Mn2FeRh4Sn (100) surface (Pmmn) by DFT-r2SCAN → surface energy 1.95 J/m²
Mg2Ni2Ta2O9 (P-3c1), (0001) surface by r2SCAN+U → surface energy 1.18 J/m²
TiTa2Au2C2 (R-3m), (0001) surface by DFT-r2SCAN → surface energy 1.29 J/m²
ordered K1.5Na0.5SnS3 (010) surface (C2/m) by r2SCAN+rVV10 → surface energy 0.42 J/m²
Th2CAs (I-42d), (101) surface by r2SCAN+rVV10 → surface energy 1.39 J/m²
Ta2Co3Si (P63/mmc), (10-13) surface by DFT-r2SCAN → surface energy 2.85 J/m²
ScGe2 (Cmcm), (061) surface by DFT-r2SCAN → surface energy 1.01 J/m²
Mg11V10O21 (11-3) surface (Cm) by DFT-r2SCAN (remark: may be polar) → surface energy 1.89 J/m²
BaAg2GeS4 (120) surface (Ama2) by r2SCAN+rVV10 (remark: perhaps lowered by a distortion) → surface energy 0.64 J/m²
Th5Bi3 (0001) surface (P63/mcm) by r2SCAN+rVV10 → surface energy 1.10 J/m²
La2Pt2O7 (110) surface (Fd-3m) by DFT-r2SCAN (remark: may be polar) → surface energy 1.43 J/m²
Cd4Ta2O9 (100) surface (Cc) by DFT-r2SCAN → surface energy 0.99 J/m²
Ba3Sc2Te2O12 (201) surface (P42/mcm) by DFT-r2SCAN → surface energy 1.24 J/m²
Nb2AuN (Cmcm), (150) surface by DFT-PBEsol → surface energy 1.88 J/m²
Th2Rh12As7 (3-2-11) surface (P-3) by DFT-r2SCAN → surface energy 1.30 J/m²
thallium metavanadate (120) surface (Pbcm) by r2SCAN+rVV10 → surface energy 0.36 J/m²
CuZn3Zr4N8 (001) surface (Cm) by DFT-r2SCAN → surface energy 1.55 J/m²
WC-type hafnium monosulfide (0001) surface by DFT-r2SCAN → surface energy 1.77 J/m²
InGaTe3 (100) surface (Cc) by r2SCAN+rVV10 (remark: perhaps lowered by a distortion) → surface energy 0.47 J/m²
Cu2Ge2WSe4S4 (101) surface (P-42m) by DFT-r2SCAN (remark: perhaps lowered by a distortion) → surface energy 0.35 J/m²
ordered Cs0.5K0.5SrMg4Al3SiN8 (100) surface (P2/m) by DFT-r2SCAN (remark: may be polar) → surface energy 1.33 J/m²
Ir2TaO6 (210) surface (P42/mnm) by DFT-r2SCAN → surface energy 1.81 J/m²
ordered HfTa0.5Nb0.5C2 (10-1) surface (P2/m) by DFT-r2SCAN → surface energy 1.74 J/m²
LaTiSbO6 (10-11) surface (P312) by DFT-r2SCAN → surface energy 0.98 J/m²
SrCu6In6 (031) surface (Immm) by DFT-r2SCAN → surface energy 0.91 J/m²
NbGaGe (101) surface (Fdd2) by DFT-r2SCAN → surface energy 1.71 J/m²
CdZnS2 (R32), (02-21) surface by r2SCAN+rVV10 → surface energy 0.37 J/m²
Cu2AsSe3 (010) surface (Fdd2) by DFT-r2SCAN → surface energy 0.05 J/m²
AgMg8Cd7Te16 (P-4), (201) surface by DFT-r2SCAN → surface energy 0.40 J/m²
Pb2InTe2Br (021) surface (Cmcm) by r2SCAN+rVV10 → surface energy 0.30 J/m²
Ni25Si9 (2-1-11) surface (P-3), spin polarization neglected by DFT-r2SCAN → surface energy 2.23 J/m²
Cu3TaSe2S2 (100) surface (F-43m) by DFT-r2SCAN (remark: may be polar) → surface energy 0.63 J/m²